Calculated properties

crystal & case & method & theoretical min. direct gap [eV] \\
\hline
zincblende SiGe & ε$_{biax}$ = -1% in the (110) plane & DFT-LDA & 1.696 \\